Na₆CrFeSi₂C₂O₁₄ (Pm, no. 6) by DFT-HSE06 (remark: not the ground state) -> minimum first-shell coordination distance d_min of C 1.262 Å, longest C bond length in the first coordination shell 1.290 Å
C₂₆H₁₆O₂ (P2₁/c, no. 14) by r2SCAN+D3(BJ) -> minimum first-shell coordination distance d_min of C 1.077 Å, longest C bond length in the first coordination shell 1.445 Å
C12H4Cl4S4 (P21/c) by r2SCAN+D3(BJ) -> minimum first-shell coordination distance d_min of C 1.080 Å, longest C bond length in the first coordination shell 1.417 Å
C₁₆H₂₈CuN₂O₂ (C2/c, no. 15) by HSE06+D3 -> minimum first-shell coordination distance d_min of C 1.080 Å, longest C bond length in the first coordination shell 1.504 Å
SrCF (C2/m, no. 12) by DFT-HSE06 -> minimum first-shell coordination distance d_min of C 1.248 Å, longest C bond length in the first coordination shell 1.248 Å
C14H8S6 (P21/c) by r2SCAN+D3(BJ) -> minimum first-shell coordination distance d_min of C 1.077 Å, longest C bond length in the first coordination shell 1.439 Å
Ti2NbWC3 (Cm) by DFT-r2SCAN -> minimum first-shell coordination distance d_min of C 2.090 Å, longest C bond length in the first coordination shell 2.211 Å
C₆H₁₀S₂ (P2₁/c, no. 14) by HSE06+D3 -> minimum first-shell coordination distance d_min of C 1.082 Å, longest C bond length in the first coordination shell 1.096 Å
C2H4Sb4 (P21/c) by r2SCAN+D3(BJ) -> minimum first-shell coordination distance d_min of C 2.139 Å, longest C bond length in the first coordination shell 2.288 Å
C8H8Br4 (P21/c) by r2SCAN+D3(BJ) -> minimum first-shell coordination distance d_min of C 1.087 Å, longest C bond length in the first coordination shell 1.499 Å
C₂₈H₂₀N₂O₂S₂ (P2₁/c, no. 14) by r2SCAN+D3(BJ) -> minimum first-shell coordination distance d_min of C 1.080 Å, longest C bond length in the first coordination shell 1.512 Å
Pb₄Ge₇C₅ (Pm, no. 6) by DFT-r2SCAN -> minimum first-shell coordination distance d_min of C 1.430 Å, longest C bond length in the first coordination shell 2.023 Å
C2As2F12N2Te4 (P21/c) by r2SCAN+D3(BJ) -> minimum first-shell coordination distance d_min of C 1.155 Å, longest C bond length in the first coordination shell 1.155 Å
octafluoronaphthalene (C₁₀F₈) by rVV10 -> minimum first-shell coordination distance d_min of C 1.344 Å, longest C bond length in the first coordination shell 1.445 Å
C₃BrN (P2₁/m, no. 11) by HSE06+D3 -> minimum first-shell coordination distance d_min of C 1.160 Å, longest C bond length in the first coordination shell 1.357 Å
BaCF (C2/m, no. 12) by DFT-HSE06 -> minimum first-shell coordination distance d_min of C 1.252 Å, longest C bond length in the first coordination shell 1.252 Å